| crystal | symmetry | case | theory | remark | result |
|---|---|---|---|---|---|
| orthorhombic nickel monosilicide | Pnma | rhodium incorporated on the silicon sublattice (RhSi) | r2SCAN | - | QTAIM atomic charge q(Rh) -0.49 e; μ(Rh) 0 Bohr magnetons; relaxation volume ΔV_rel 2.0 Å^3; d_min(Rh-Si) 2.45 angstrom; d_min(Rh-Ni) 2.45 angstrom |
| clean Rh(111) surface | - | surface Rh atom (bonded to H and 9 Rh; level with the adsorbate-free surface's top heavy atom; one of 6 alike) beside reacted SiH3(NEt2) (split into C4H10NSi (on Rh) and 3 × H (on Rh)), surface coverage 1.01 nm⁻² | r2SCAN on r2SCAN+rVV10 geometries | other products may be lower | Bader charge on Rh in the ground state -0.01 e; Rh Bader charge (core-hole state, incl. hole charge) -0.13 e |
| additional rhodium atom in the amorphous Hf2Si2O5N2 matrix | - | charge state +2, averaged over the lowest-energy site in each cell | r2SCAN | a learned potential made the glass | Bader effective charge of Rh, positive for electron loss 0.89 e; M_tot 1 Bohr magnetons |
| interstitial Rh atom in sp²-bonded a-BN | - | charge state 0, averaged over the lowest-energy site in each cell | r2SCAN | the glass is a bond-switching model; the guest binds to a flaw of the glass in some cells | Bader effective charge of Rh, positive for electron loss 0.21 e; M_tot 1 Bohr magnetons |
| interstitial Rh atom in organosilicate glass (SiCOH) with one methyl per three Si atoms | - | charge state +2, averaged over the lowest-energy site in each cell | r2SCAN | the glass is a bond-switching model | Bader effective charge of Rh, positive for electron loss 1.10 e; M_tot 1 Bohr magnetons |
| hexagonal tungsten monocarbide | P-6m2 | rhodium incorporated on the carbon sublattice (RhC) | r2SCAN | - | QTAIM atomic charge q(Rh) -0.71 e; μ(Rh) 0 Bohr magnetons; relaxation volume ΔV_rel 14.0 Å^3; d_min(Rh-W) 2.30 angstrom; d_min(Rh-C) 2.48 angstrom |